DFT results

Formula	Space group	System	experiment	Theory	Remark	Result
VReSeS$_3$	-	nanosheet	-	MS2	doubtful: it includes the strain energy of another functional's geometry	ΔE$_{mix}$ vs. isostructural 2D VReS$_4$ and 2D VReSe$_4$ 0.338 meV per atom
MnFe$_2$	#65	-	-	DFT-PBE	-	atomic volume 11.2 Å³/atom
NbW$_2$GeSi$_5$	#8	neutral germanium antisite on the tungsten site (next to 2 Ge and 8 Si), 27-atom simulation cell, with respect to the elemental phases	-	TPSS	doubtful: it includes the strain energy of another functional's geometry	defect formation enthalpy ΔH$_f$ 4.23 eV
hexagonal LaCl$_3$	-	neutral hydrogen interstitial, 24-atom host supercell	-	DFT-PBEsol	doubtful: the moment doesn't fit the electron count, so bands are partly filled on this k-mesh	total magnetization of the cell 0.858 Bohr magnetons; largest local spin magnetic moment μ$_{spin}$ 0.113 Bohr magnetons
TaAsBr	-	neutral tantalum vacancy in a sheet, 36-atom host supercell	-	DFT-PBE	-	thickness between the outermost atoms 3.520 Å; mean outward displacement of first-shell atoms from the defect site -0.001 Å; maximum host-atom displacement Δr$_{max}$ 0.160 Å
zincblende CdTe	#216	(110) slab, 11.6 Å thin film	bulk CdTe (sphalerite, F-43m): band gap 1.5 eV (at Γ)	revPBE	-	calculated energy gap 1.44 eV
Cu2InAlO4	P-3m1	neutral Al-on-Cu antisite, 32-atom cell, from the pure elements	-	DFT-PBE	doubtful: it includes the strain energy of another functional's geometry	defect formation enthalpy ΔH$_f$ -0.86 eV
Hf$_2$CSi	#44	-	-	WC	-	N(E) within ~0.4 eV of E$_F$ 0.655 states/eV per atom
NaMnO$_2$	#13	zinc incorporated on the manganese sublattice, on 1 of 8 sublattice sites	-	DFT-PBE	-	total magnetization of the cell 3 Bohr magnetons; largest local spin magnetic moment μ$_{spin}$ 3.068 Bohr magnetons
Ta$_3$VO$_{10}$	#38	neutral tantalum vacancy (site 3 of 3), 28-atom host supercell	-	r2SCANh	doubtful	calculated width of the largest electronic gap close to E$_F$ 0.637 eV
HgTe	-	film with its surfaces parallel to the (110) planes, with a thickness of about 12 Å	-	DFT-PBE	-	ionization potential (IP) 4.79 eV
HfZrC$_2$	#123	(110) slab, 6.9 Å thin film	-	rev-vdW-DF2	doubtful: it includes the strain energy of another functional's geometry	surface formation energy 2.02 J m⁻²
CdMnTe$_2$	#8	bromine incorporated on the tellurium sublattice (next to 1 Cd and 3 Mn), on 1 of 16 sublattice sites	-	MACE-MPA-0+D3(BJ) (machine-learned potential)	-	ΔE$_{sub}$ -0.34 eV
alpha-Zr	P63/mmc	(10-10) surface, 5.5 Å film	Zr (α (hcp), P63/mmc): mean surface energy 1.9 J/m²	DFT-PBEsol	-	surface formation energy 1.79 J m⁻²
Al$_3$PSb$_2$	#44	(100) slab, 8.4 Å thin film	-	HSE06@PBE	-	ionization potential (IP) 5.50 eV
NaLiGa2Te4	I-4	(100) surface, 13.5 Å film	-	HSE06@PBE	-	calculated energy gap 2.27 eV